First-principles data

formula, symmetry, system, theory, remark, result
a-In–Ga–Zn–O with cation ratio In:Ga:Zn = 5:1:3, -, "O atom (neighbours Zn at 1.91 Å (which has 4 O), In at 2.00 Å (4 O), In at 2.02 Å (5 O)), quenched structure 5, no defects, broadening of 1 eV, energy axis shifted so the ZnO peak matches experiment", LAK with a full core hole on r2SCAN geometries, such values missed their lab check; a learned potential made the glass, X-ray absorption onset E_onset at the O K edge (0.25 Mb criterion) 531.44 eV; center of gravity of the O K-edge absorption from 528 to 548 eV 538.44 eV; O K-edge XANES peak energy (peak 1 of 4) 533.2 eV; energy position of oxygen K-edge XANES peak 2 of 4 535.5 eV; energy of the 3rd of 4 peaks in the O K-edge XAS spectrum 537.0 eV; location of the 4th of 4 maxima in the O K-edge absorption cross-section 546.1 eV
gaseous Ru(CO)(tBu-dad), -, "name: carbonyl(1,4-di-tert-butyl-1,4-diazabutadiene)ruthenium", binary-encounter-Bethe (BEB) theory on G0W0 levels//ωB97X-D3(BJ), not checked against measurements; a ground state's spin is unsure, total electron-impact ionization cross section Q_ion(8 eV) 0.780 Å²; total electron-impact ionization cross section Q_ion(10 eV) 2.41 Å²; total electron-impact ionization cross section Q_ion(12 eV) 4.23 Å²; total electron-impact ionization cross section Q_ion(15 eV) 8.65 Å²; total electron-impact ionization cross section Q_ion(20 eV) 18.1 Å²; total electron-impact ionization cross section Q_ion(30 eV) 31.5 Å²
TDMAHf on a bare gold (111) surface, -, molecularly adsorbed at 0.86 per nm², r2SCAN+rVV10, the real surface's reconstruction is left out, "q_ads (Bader, net) 0.42 e; Φ(with adsorbate) − Φ(without adsorbate) -1.52 eV"
CH3CH2OH/Ru(0001) precovered with cod at a density of 1.3 nm⁻², -, "1.59 nm² cell, cod: 1,5-cyclooctadiene", rev-vdW-DF2, this method missed its lab check on clean surfaces; the clean surface's cell may differ in width; it binds differently on the clean surface, shift in adsorption energy vs. the clean surface (positive if weaker) 0.15 eV
amorphous SiO2 with 2.1 OSiMe3 and 2.1 OH per nm², -, "etch step (*O)3Si(OSi(CH3)3) + H2O(g) → (*O)3Si(OH) + Si(CH3)3(OH)(g) (H2O replacing OSi(CH3)3), at the Si that starts bonded to O at 1.59, O at 1.61, O at 1.65 and O at 1.65 Å, whose 1.59 Å bond breaks, 1.45 nm² cell", rev-vdW-DF2//r2SCAN+rVV10, r2SCAN+rVV10 missed its lab check on barriers; one patch of a glass that a learned potential made; one site of one small amorphous model, "E_a (from the adsorbed state) 1.17 eV; TS energy relative to isolated reactants 0.82 eV; activation energy of the reverse reaction starting from the adsorbed products 1.04 eV; overall barrier height (greatest energy of any state above any preceding one, desorption steps included) 1.17 eV"
β-SiC, -, "tungsten-on-silicon substitution (W_Si), uncharged, 2 unpaired e⁻", PBEsol, "from a small supercell, whose images affect the defect strongly", tungsten–carbon distance for the 4 closest carbon neighbors 2.01 Å
"Cd-substituted GaAlAs2 (P-4m2, 6.25% of Al atoms replaced, dopant density 6.8×10²⁰ cm⁻³)", -, "neutral dopants arranged periodically in an ordered alloy, fixed undoped r2SCAN cell, without spin-orbit interaction", LAK on r2SCAN geometries, the same calculation in HSE06 missed its lab check, "doping-induced increase in optical bandgap 0.086 eV; m*_h,opt 0.534 m_0; unscreened free-carrier plasma energy 1.33 eV"
amorphous Ga-Zn oxide (Ga:Zn = 5:1), -, "O atom (of a hydroxyl; neighbours Ga at 1.84 Å (which has 4 O), Zn at 2.08 Å (4 O); H at 0.981 Å; 0.98 Å from the defect) at interstitial H (charge +1; as a hydroxyl; nearest metals Ga at 2.4 Å, Zn at 2.5 Å, Ga at 3.0 Å, Ga at 3.1 Å and Ga at 3.2 Å), 1 eV broadening, energy scale calibrated to ZnO's measured peak", r2SCAN with a full core hole, such values missed their lab check; a learned potential made the glass, X-ray absorption onset E_onset at the O K edge (0.25 Mb criterion) 533.95 eV; center of gravity of the O K-edge absorption from 528 to 548 eV 539.16 eV; O K-edge XANES peak energy (peak 1 of 2) 537.7 eV; energy position of oxygen K-edge XANES peak 2 of 2 542.6 eV
clean Mo(110) surface, -, "band of the antisymmetric stretch of H bonded to B and Mo (mixed with the symmetric stretch of H bonded to B and Mo; one mode per cell) at the reacting site after the step BH3 → BH2* + H*, A_cell = 1.1 nm²", r2SCAN+rVV10, such values missed their lab check in r2SCAN+rVV10; the product may have lower forms, harmonic frequency ω 1077 cm-1; harmonic band position after H → D exchange 796 cm-1
monoclinic HfO2, P21/c, "Y on Hf's site next to interstitial H, charge +1, spin 1/2, about C1 symmetry, nucleus: Y with 7 O at 2.16 to 2.39 Å, part of the defect, 2.39 Å from the atom with the most spin", DD-PBE0 on HSE06 geometries, the isotropic part lacks core polarization, ⁸⁹Y isotropic hyperfine coupling constant 2.53 MHz; anisotropic ⁸⁹Y hyperfine parameter b (A∥ = a + 2b) -0.09 MHz
"aqueous H3PO4/H3O⁺ scission of the Si-O bond of Si(OH)2-O within the cyclic cluster Si(OH)2O(SiH2O)4, a SiO2 model", -, "extra explicit H2O: 3, etchant: 1 mol/L, preassociated, mechanism: associative", LC-ωPBE-D3(BJ)/SMD//B3LYP-D4, this method missed its lab check, activation free energy at 25 °C (largest rise from the reactants or any earlier minimum) 62.6 kJ/mol; lg(k/s⁻¹) per bond from Eyring theory at 25 °C and c(preassociated etchant) = 1 mol/L 1.8
bare α-Al2O3(1-102), -, "surface Al atom (bonded to 5 O, and to Cl of the adsorbate; level with the adsorbate-free surface's top heavy atom) beside reacted SiMe3Cl (split into C3H9Si (on O) and Cl (on Al)), coverage 0.82 per nm²", r2SCAN on r2SCAN+rVV10 geometries, other products may be lower, "atoms-in-molecules (AIM) charge on Al in the ground state 2.49 e; Bader charge on Al in the core-hole state, including the charge of the hole 2.85 e"
"CNH* → CN* + H*, Al/Cu-terminated η2-CuAl(001), axes b < c < a", -, -, optB88-vdW//rev-vdW-DF2, not checked against measurements, "surface reaction energy ΔE, each adsorbate in its own cell -0.72 eV"
"amorphous Si2N2O with 1.7 NH2, 3.4 OH and 3.4 NH per nm²", -, "etch step (*O)2Si(OH)2 + H2O(g) → (*O)Si(OH)3 + *OH (H2O breaking the Si-O back bond; once the site has reacted with 1 H2O), at the Si that starts bonded to O at 1.60, O at 1.63, O at 1.63 and O at 1.63 Å, whose 1.60 Å bond breaks, 1.18 nm² cell", rev-vdW-DF2//r2SCAN+rVV10, "r2SCAN+rVV10 missed its lab check on barriers; its edge-sharing tetrahedra may be unusually reactive; one patch of a glass that a learned potential made; one site of one small amorphous model; the surface is metastable, as it has a lower form", E_a (from the adsorbed state) 1.40 eV; TS energy relative to isolated reactants 0.64 eV; reverse barrier 1.38 eV
(0001)-oriented wurtzite Al0.75Y0.25N between shorted (110)-oriented molybdenum electrodes, -, "8 cation planes thick, ordered alloy with zigzag chains of the rarer cation, bcc Mo strained to fit the film, single domain, planes counted from the interface that the polarization points away from", r2SCAN+rVV10, not checked against measurements; the electrode is strained by up to 5.1%; an interface reacted, average Bader charge of the cations in cation plane 1 2.25 e; average Bader charge of the cations in cation plane 2 2.27 e; average Bader charge of the cations in cation plane 3 2.28 e; average Bader charge of the cations in cation plane 4 2.27 e; average Bader charge of the cations in cation plane 5 2.28 e; average Bader charge of the cations in cation plane 6 2.28 e
bare TiN(100), -, "Ti atom (bonded to 4 Br, and to N of the surface) of intact adsorbed TiBr4, coverage 0.86 per nm²", RPBE ΔSCF on r2SCAN+rVV10 geometries, not checked against measurements; less sure for a transition metal in a compound, Ti 2p3/2 BE shift from Ti with 4 bonded Br neighbors in TiBr4 vapor (WF of the adsorbate-free surface added) -6.40 eV
"SiO2 on InGaZnO4 (both amorphous, model 2)", -, In atom (bonded to 5 O at 2.05 to 2.21 Å; 1.8 Å from the defect's centre; 1.4 Å into the amorphous InGaZnO4 from the interface) at a Ga vacancy with added H (charge -2; 1.1 Å into the amorphous InGaZnO4 from the interface) in a stack, PBEsol ΔSCF on HSE06 geometries, atoms' shifts narrowly missed their lab check; one small model of the interface; includes a wider rearrangement of the stack; atoms move off their sites, "XPS binding-energy shift of In 3d from the same atom's defect-free value -1.30 eV; initial-state part of the defect-induced In 3d BE shift (same atom, with vs. without the defect) -1.26 eV; core-hole screening contribution to the In 3d shift with respect to the same atom in the absence of the defect -0.04 eV"
am-Ta2O5 with a surface OH concentration of 4.7 per nm², -, "Al atom (in C2H5Al; bonded to C, and to 3 O of the surface) of the adsorbed product of the step O-H* + O-AlEt2* → (O)2AlEt* + C2H6 (earlier: AlEt3 monomer binds at O-H and loses Et as C2H6), adsorption density 0.79 nm⁻²", r2SCAN ΔSCF on r2SCAN+rVV10 geometries, "not checked against measurements; one small patch, and a learned potential made the glass; the surface is metastable, as it has a lower form; the product may have lower forms", Al 2p3/2 core-level shift relative to Al bonded to 3 C in gas-phase AlEt3 -0.51 eV; initial-state part of the Al 2p3/2 shift (relative to Al bonded to 3 C in gaseous AlEt3) 0.55 eV; final-state (screening) part of the Al 2p3/2 shift (relative to Al bonded to 3 C in gaseous AlEt3) -1.06 eV
Cu, Fm-3m, "Mn-P complex formed by replacing two Cu atoms with one Mn and one P, 108-atom host supercell", r2SCAN, "not checked against measurements; only an order of magnitude, with no vibrational entropy", "log₁₀ K_eq for the pairing reaction X + Y ⇌ XY at 100 °C (dilute limit, concentrations normalized per host atom) 2.2; log₁₀ K_eq for the pairing reaction X + Y ⇌ XY at 400 °C (dilute limit, concentrations normalized per host atom) 1.8"
O dangling bond (backed by one Si) with Cl in place of the O near the interface of SiO2 on Si0.75Ge0.25(001) strained to Si, -, 5.4 Å into the a-SiO2 from interface 1, HSE06, one site in one model, "total spin magnetic moment (q = 0) 0.00 Bohr magnetons; nearest-neighbour distance of the Cl atom (Cl–Si), q = 0 2.029 Å; intrinsic atomic orbital charge, Cl atom, q = 0 -0.31 e"
"initially bare Cu2O(111), after replacing 2.4 O per nm² by 2 Cl each", -, A = 1.24 nm² per surface cell, r2SCAN+rVV10, "a rebuilt layer, which a real surface needn't reach", "N_broken (back bonds, per cell) 11"
Sn atom inserted into amorphous Ta4N5, -, "seeded in the largest open-volume sites and relaxed, site-averaged", RPBE on r2SCAN geometries, the same calculation in r2SCAN missed its lab check; a learned potential made the glass; other atoms move most in some hops; single hops understate the barrier to diffusion, E_m of the easiest single hop 1.89 eV
antiferrodistortive SrTiO3, -, "magnesium–vacancy defect pair (Mg_Ti–V_O), charge 0, on the O site with 2 Ti at 1.96 Å and 4 Sr at 2.76 Å", r2SCAN, such values missed their lab check, "O 1s core-electron binding energy shift ΔCEBE referenced to defect-free bulk (initial-state model, mean of 3 atoms at a distance of 2.1 Å from the defect centre) -0.22 eV; ΔE_B(O 1s) w.r.t. perfect bulk (initial-state approx., 1 atom, 2.2 Å from defect center) -0.23 eV; ΔE_B(O 1s) w.r.t. perfect bulk (initial-state approx., 1 atom, 3.0 Å from defect center) -0.21 eV; O 1s core-electron binding energy shift ΔCEBE referenced to defect-free bulk (initial-state model, mean of 3 atoms at a distance of 3.3 Å from the defect centre) 0.12 eV; ΔE_B(O 1s) w.r.t. perfect bulk (initial-state approx., 1 atom, 3.4 Å from defect center) 0.06 eV; ΔE_B(O 1s) w.r.t. perfect bulk (initial-state approx., 1 atom, 4.9 Å from defect center) 0.73 eV"
the reaction CH3CHCHC* → CH3CCHC* + H* on Ir(100), -, -, r2SCAN+rVV10//rev-vdW-DF2, the same calculation in rev-vdW-DF2 missed its lab check, activation energy from the adsorbed reactant 0.59 eV
amorphous indium hafnium zinc oxide (In:Hf:Zn = 3:1:2 in atomic ratio) with interstitial hydrogen, -, "charge -1, H coordinated by 2 Zn (1.58 Å, 1.75 Å), nearest-neighbour O of H at 2.44 Å", r2SCAN, a learned potential made the glass; this method's wavenumbers just missed their lab check, largest harmonic wavenumber of the hydrogen vibrations 1725 cm-1; Bader charge on H -0.40 e
gas-phase reaction Ti(SiH3)(NMe2)3 → Ti(SiH3)(NMe2)2 + NMe2, -, -, a collision-limit estimate on CCSD(T)//PBE0-D3(BJ), not checked against measurements, log₁₀ of the upper-bound high-pressure-limit rate coefficient in s⁻¹ at 200 °C -20.8
"TiF4_ads + Si_ads → TiF3_ads + SiF_ads on (Si,Ti)-terminated Ti5Si3(0001)", -, -, RPBE//rev-vdW-DF2, "the program warned about an electronic state; a lower path, on which other bonds change too, may exist", reaction barrier referenced to the separately adsorbed reactants 1.29 eV
a-In–Ga–Zn–O with cation ratio In:Ga:Zn = 1:1:2, -, "Zn atom (bonded to 5 O; 2.92 Å from the defect) at an O vacancy holding one H (charge +1; as H on metal; the missing O was bonded to 1 In, 1 Ga and 2 Zn; nearest metals Ga at 1.8 Å, Zn at 2.2 Å, In at 2.5 Å, Zn at 2.9 Å and Ga at 3.2 Å)", LAK on r2SCAN geometries, such values missed their lab check; a learned potential made the glass, nuclear quadrupole coupling constant C_Q of ⁶⁷Zn 16.4 MHz
surface dissociation step SiCl2I* + * → SiCl2* + I* on Co/Si-terminated CoSi2(110), -, -, rev-vdW-DF2, this method missed its lab check, activation energy from the adsorbed reactant 0.06 eV
"breakup of surface-bound CH4 into an adsorbed CH3 fragment and one hydrogen adatom on the scandium/silicon-terminated (010) face of ScSi (c the shortest axis, b the longest)", -, -, harmonic transition-state theory on RPBE//rev-vdW-DF2, -, lg(k_fwd/s⁻¹) at 200 °C 0.1; lg(k_fwd/s⁻¹) at 300 °C 2.2; lg(k_fwd/s⁻¹) at 400 °C 3.7; log10 of the backward rate constant in site⁻¹ s⁻¹ at 300 °C and unit coverages 3.3; reactive sticking coefficient at 300 °C (log10) -11.9
amorphous InGaZnO4 surface model (OH coverage = 6.9 nm⁻²), -, "band of the bend of OH bonded to two Zn (the lower in wavenumber of 2 such; one mode per cell) at the reacting site before the step O-H* + O-SiH3* → (O)2SiH2* + H2 (earlier: SiH3(NiPr2) binds at O-H and loses NiPr2 as HNiPr2), A_cell = 1.2 nm²", r2SCAN+rVV10, "such values missed their lab check in r2SCAN+rVV10; one small patch, and a learned potential made the glass; less sure, as it couples to atoms that were held", harmonic frequency ω 700 cm-1; harmonic band position after H → D exchange 515 cm-1
"bare cubic TaN(100), distorted", -, "N atom (bonded to 2 C and W, and to Ta of the surface; one of 2 alike) of intact adsorbed W(NtBu)2(NMe2)2, coverage 0.65 per nm²", RPBE ΔSCF on r2SCAN+rVV10 geometries, "its lab check passed, but had no case like this; the thin slab distorts; the surface is metastable, as it has a lower form; the slab is probably too thin, so it may be 0.4 eV off; at best metastable, as a reacted form is lower; a bond of the surface opens", "N 1s core-level binding energy (CLBE, Fermi-level reference, aligned to one measured peak) 399.03 eV; N 1s relative binding energy (substrate line set to zero) 0.58 eV"